Calculated properties

Formula	Space group	Method	Remark	Result
Sr2Am(PO4)2	R-3m	DFT (r2SCAN)	-	valence-band hole effective mass within the ab plane 24 mₑ
Ir4TaY2Ge3	#115	DFT (r2SCAN)	-	Y 4d PDOS at EF (states/eV/Y atom) 0.65; Ta 5d PDOS at EF (states/eV/Ta atom) 1.07; Ir 5d PDOS at EF (states/eV/Ir atom) 0.36; Ge 4s PDOS at EF (states/eV/Ge atom) 0.044; Ge 4p PDOS at EF (states/eV/Ge atom) 0.31
BaK2S12O12	#13	hybrid DFT (HSE06)	-	theoretical band gap 3.95 eV
ordered LaMg0.5Zn1.5Au2	#115	DFT (r2SCAN)	-	average Bader charge of La 1.64 e; average Bader charge of Mg 1.51 e; average Bader charge of Au -1.31 e; average Bader charge of Zn 0.14 e
RhNiY2O6	#14	hybrid DFT (HSE06)	-	theoretical band gap 1.18 eV
CoTaHf	#46	DFT (r2SCAN)	-	mean Bader atomic volume of hafnium 14.8 Å^3; mean Bader atomic volume of tantalum 18.4 Å^3; mean Bader atomic volume of cobalt 15.8 Å^3
Hf2CoSrN4	#63	r2SCAN shifted to the HSE06 gap	-	refractive index at 589 nm for light polarized along a 3.30; nb(589 nm) 3.00; n (E ∥ c, λ = 589 nm) 3.19
PaFe2Tl3O6	#164	r2SCAN+U	-	Pa 6d orbital occupancy per atom 1.7; occupied Pa 6d band centre relative to the VBM -4.05 eV; Pa 5f orbital occupancy per atom 1.5; occupied Pa 5f band centre relative to the VBM -2.28 eV; O 2p orbital occupancy per atom 4.9; occupied O 2p band centre relative to the VBM -2.58 eV
NH4RbSO4	Pnma	DFT (r2SCAN)	-	density of states effective mass for electrons 0.50 mₑ; CB effective density of states at 300 K 8.8e+18 per cm³; energy difference between the first and second conduction bands 1.34 eV; effective mass (holes) 12 mₑ; density-of-states mass md* for holes 13 mₑ; hole effective density of states (Nv) at 300 K 1.2e+21 per cm³
YAcC3N6	#146	DFT (r2SCAN)	-	electron effective mass m* 1.50 mₑ
BaPd2Si4	I4/mmm	DFT (r2SCAN)	-	bandwidth of hyperbolic dispersion 0.00 eV; average interband ε₂ between 800 and 2500 nm 37
Cu4RhZr5	#123	DFT (r2SCAN)	metallic, and in good metals electrons carry most of the heat	B/G 3.57; longitudinal sound velocity 4.86 km s⁻¹; transverse wave speed cT 2.20 km s⁻¹; vm 2.48 km s⁻¹; Debye temperature θD 284 K; lower limit of lattice thermal conductivity 0.77 W m-1 K-1
MnTeO4	#13	r2SCAN+U	-	O 2p orbital occupancy per atom 5.0; occupied O 2p band centre relative to the VBM -4.23 eV
ordered Hf3In0.75Al0.25	#123	DFT (r2SCAN)	-	Hf 5d PDOS at EF (states/eV/Hf atom) 0.80; In 5s PDOS at EF (states/eV/In atom) 0.019; In 5p PDOS at EF (states/eV/In atom) 0.23; Al 3p PDOS at EF (states/eV/Al atom) 0.24
Ho4Rh7Ge6	Im-3m	DFT (r2SCAN)	-	perceptual lightness L* 79; a* coordinate in CIELAB color space -2; b* value 9; chroma C* 9
Y3La3Ca	#2	DFT (r2SCAN)	-	La 5d orbital occupancy per atom 2.5; occupied La 5d band center relative to the Fermi level -0.95 eV; La 4f orbital occupancy per atom 0.1; occupied La 4f band center relative to the Fermi level -0.57 eV; Y 4d orbital occupancy per atom 1.9; occupied Y 4d band center relative to the Fermi level -0.82 eV